Relaxed structures from a DFT study of (CH3)3CNH2 adsorbed on Hf/N-terminated HfN(100)

They can include metastable forms and reference structures, such as a clean host or a free molecule. Learned potentials proposed many of the starting structures, and made any amorphous part.

A slab (C4H11Hf40N41), relaxed in rev-vdW-DF2 with the first 40 atoms held:
96
Lattice="10.1277 0 0 0 10.1277 0 0 0 25" pbc="T T F"
N 0.01 0 6
Hf 5.074 0 6
N 3.048 1.013 6
Hf 8.112 1.013 6
Hf 1.023 2.026 6
N 6.087 2.026 6
Hf 4.061 3.038 6
N 9.125 3.038 6
N 2.035 4.051 6
Hf 7.099 4.051 6
Hf 0.01 5.064 6
N 5.074 5.064 6
Hf 3.048 6.077 6
N 8.112 6.077 6
N 1.023 7.089 6
Hf 6.087 7.089 6
N 4.061 8.102 6
Hf 9.125 8.102 6
Hf 2.035 9.115 6
N 7.099 9.115 6
Hf 0.01 0 8.265
N 5.074 0 8.265
Hf 3.048 1.013 8.265
N 8.112 1.013 8.265
N 1.023 2.026 8.265
Hf 6.087 2.026 8.265
N 4.061 3.038 8.265
Hf 9.125 3.038 8.265
Hf 2.035 4.051 8.265
N 7.099 4.051 8.265
N 0.01 5.064 8.265
Hf 5.074 5.064 8.265
N 3.048 6.077 8.265
Hf 8.112 6.077 8.265
Hf 1.023 7.089 8.265
N 6.087 7.089 8.265
Hf 4.061 8.102 8.265
N 9.125 8.102 8.265
N 2.035 9.115 8.265
Hf 7.099 9.115 8.265
Hf 8.12 1.027 10.538
Hf 1.009 2.033 10.539
N 6.086 2.025 10.546
Hf 4.061 3.035 10.529
N 9.127 3.038 10.541
Hf 7.115 4.043 10.538
Hf 0.004 5.05 10.537
Hf 3.046 6.078 10.526
N 8.112 6.078 10.545
Hf 6.086 7.088 10.528
Hf 9.127 8.103 10.529
Hf 2.038 9.118 10.527
Hf 5.076 10.125 10.529
N 0.01 0 10.56
N 3.044 1.015 10.564
N 2.036 4.052 10.557
N 5.078 5.061 10.551
N 1.021 7.085 10.56
N 4.062 8.102 10.556
N 7.104 9.119 10.558
Hf 3.05 1.012 12.724
Hf 6.083 2.022 12.704
Hf 2.049 4.054 12.718
Hf 5.071 5.067 12.705
Hf 8.116 6.082 12.703
Hf 1.028 7.089 12.719
Hf 4.062 8.102 12.717
Hf 7.101 9.112 12.715
Hf 0.016 10.115 12.721
N 8.111 1.007 12.85
N 1.027 2.023 12.848
N 4.064 3.039 12.848
Hf 9.113 3.044 12.792
N 7.092 4.055 12.839
N 0.014 5.069 12.849
N 3.053 6.078 12.844
N 9.127 8.099 12.848
N 2.039 9.113 12.844
N 5.077 -0.001 12.852
N 6.088 7.089 12.851
H 6.587 2.891 15.223
N 9.348 2.971 15.192
H 7.599 5.088 15.232
H 9.608 1.983 15.338
H 0.103 3.491 15.316
H 7.309 1.497 16.099
C 7.114 2.581 16.143
C 8.144 4.877 16.168
H 9.082 5.455 16.179
C 8.413 3.376 16.292
H 6.442 2.779 16.99
H 7.517 5.225 17.002
C 9.066 3.068 17.646
H 9.281 1.992 17.74
H 10.014 3.618 17.755
H 8.405 3.359 18.475

A slab (C4H11Hf40N41), relaxed in rev-vdW-DF2 with the first 40 atoms held:
96
Lattice="10.1277 0 0 0 10.1277 0 0 0 25" pbc="T T F"
N 0.01 0 6
Hf 5.074 0 6
N 3.048 1.013 6
Hf 8.112 1.013 6
Hf 1.023 2.026 6
N 6.087 2.026 6
Hf 4.061 3.038 6
N 9.125 3.038 6
N 2.035 4.051 6
Hf 7.099 4.051 6
Hf 0.01 5.064 6
N 5.074 5.064 6
Hf 3.048 6.077 6
N 8.112 6.077 6
N 1.023 7.089 6
Hf 6.087 7.089 6
N 4.061 8.102 6
Hf 9.125 8.102 6
Hf 2.035 9.115 6
N 7.099 9.115 6
Hf 0.01 0 8.265
N 5.074 0 8.265
Hf 3.048 1.013 8.265
N 8.112 1.013 8.265
N 1.023 2.026 8.265
Hf 6.087 2.026 8.265
N 4.061 3.038 8.265
Hf 9.125 3.038 8.265
Hf 2.035 4.051 8.265
N 7.099 4.051 8.265
N 0.01 5.064 8.265
Hf 5.074 5.064 8.265
N 3.048 6.077 8.265
Hf 8.112 6.077 8.265
Hf 1.023 7.089 8.265
N 6.087 7.089 8.265
Hf 4.061 8.102 8.265
N 9.125 8.102 8.265
N 2.035 9.115 8.265
Hf 7.099 9.115 8.265
Hf 5.076 0.001 10.529
Hf 8.115 1.015 10.527
Hf 1.025 2.023 10.529
Hf 4.069 3.052 10.538
N 2.035 4.05 10.546
Hf 7.085 4.059 10.539
Hf 0.011 5.061 10.529
N 5.076 5.063 10.541
Hf 3.064 6.069 10.538
Hf 6.08 7.075 10.537
N 4.06 8.104 10.545
Hf 9.122 8.103 10.526
Hf 2.035 9.114 10.529
N 0.011 -0.001 10.556
N 3.053 1.016 10.559
N 6.087 2.025 10.56
N 9.121 3.041 10.564
N 8.113 6.077 10.558
N 1.027 7.086 10.551
N 7.098 9.111 10.559
Hf 0.011 -0.001 12.717
Hf 3.05 1.009 12.716
Hf 6.093 2.012 12.72
Hf 9.127 3.037 12.724
Hf 2.032 4.048 12.704
Hf 8.125 6.08 12.719
Hf 1.02 7.093 12.705
Hf 4.065 8.107 12.703
Hf 7.104 9.114 12.718
N 8.116 1.011 12.844
N 4.06 3.032 12.849
N 7.104 4.048 12.847
N 0.013 5.065 12.848
Hf 5.062 5.069 12.791
N 3.041 6.08 12.84
N 6.09 7.093 12.85
N 9.129 8.104 12.844
N 5.076 10.124 12.847
N 1.026 2.025 12.851
N 2.037 9.114 12.851
N 5.279 4.942 15.189
H 2.529 5.007 15.229
H 3.64 7.156 15.232
H 5.441 3.931 15.317
H 6.207 5.371 15.328
H 3.166 3.598 16.145
H 5.167 7.446 16.134
C 3.035 4.692 16.158
C 4.196 6.925 16.157
C 4.378 5.412 16.292
H 2.374 4.949 16.998
H 3.612 7.319 17.002
C 5.024 5.077 17.644
H 5.179 3.991 17.744
H 6.001 5.575 17.744
H 4.385 5.409 18.476
